Calculated properties

[PBEsol] β-Si3N4(0001) with 6.0 NH2 and 6.0 NH per nm², band of the bend of NH bonded to two Si (the 4th highest in wavenumber of 4 such; one mode per cell) at the reacting site after the step N-HfCl3* + NH3 → N-HfCl2(NH2)* + HCl (earlier: HfCl4 binds at N-H and loses Cl as HCl), 1.5 nm² cell (remark: not checked against measurements; the product may have lower forms; less sure, as it couples to atoms that were held; rough, from few k-points): infrared intensity (per cell, summed over both in-plane directions) = 230 km/mol
[rev-vdW-DF2] H-terminated Si(110) (apart from the reaction site), band of the Si-H stretch of SiH bonded to three Si (2 modes per cell) at the reacting site before the step SiH2Cl2(g) → SiHCl2* + H* (at two bonded surface atoms (bare Si and bare Si)), 1.3 nm² cell (remark: not checked against measurements): infrared intensity (per cell, field normal to the surface) = 20 km/mol
[rev-vdW-DF2] clean AlN(10-10), band of the N-H stretch of weakly hydrogen-bonded NH2 bonded to Al and N (one mode per cell) at the reacting site after the step N2H4(g) → N2H3* + H* (at two bonded surface atoms (bare Al and bare N)), 1.2 nm² cell (remark: not checked against measurements; the product may have lower forms): infrared intensity (per cell, field normal to the surface) = 13 km/mol
[rev-vdW-DF2] α-cristobalite SiO2(101) with 4.9 single silanols per nm², band of the Hf-O stretch of OH bonded to Hf (mixed with the motion of the slab's own bonds; the highest in wavenumber of 3 such; one mode per cell) at the reacting site before the step Hf-O-H* + SiCl4 → Hf-O-SiCl3* + HCl (earlier: HfCl4 binds at O-H and loses Cl as HCl, then H2O replaces the grafted group's Cl with OH, releasing HCl (three times)), 1.6 nm² cell (remark: not checked against measurements; less sure, as it couples to atoms that were held): infrared intensity (per cell, field normal to the surface) = 90 km/mol
[PBEsol] amorphous Al₂O₃ with a surface OH density of 7.2 nm⁻², band of the symmetric Si-C stretch of CH3 bonded to Si (mixed with the motion of the slab's own bonds; rock of CH3 bonded to Si; one mode per cell) at the reacting site after the step O-H* + SiMe3(NMe2) → O-SiMe3* + HNMe2, 1.1 nm² cell (remark: not checked against measurements; one small patch, and a learned potential made the glass; the product may have lower forms; rough, from few k-points): infrared intensity (per cell, summed over both in-plane directions) = 7.3 km/mol
[rev-vdW-DF2] hydroxylated (1̄11) face of monoclinic-phase HfO₂ with singly coordinated OH at 2.3 nm⁻² and bridging OH at 2.3 nm⁻², band of the bend of OH bonded to Hf (one mode per cell) at the reacting site before the step O-H* + HfBr4 → O-HfBr3* + HBr, 1.3 nm² cell (remark: not checked against measurements): infrared intensity (per cell, field normal to the surface) = 24 km/mol
[PBEsol] Ge(100)-(2×1), with one OH and one H on each dimer, and every OH on the same side of the row, band of the symmetric Mo-O stretch of O bonded to Mo (one mode per cell) at the reacting site after the step O-H* + MoO2Cl2 → O-MoO2Cl* + HCl, 1.3 nm² cell (remark: not checked against measurements; the product may have lower forms): infrared intensity (per cell, field normal to the surface) = 1.6 km/mol
[rev-vdW-DF2] clean Ru(0001), band of the Hf-Cl stretch of Cl bonded to Hf and Ru (2 modes per cell) at the reacting site after the step HfCl4 → HfCl3* + Cl*, 1.0 nm² cell (remark: not checked against measurements; the product may have lower forms): infrared intensity (per cell, field normal to the surface) = 1.7 km/mol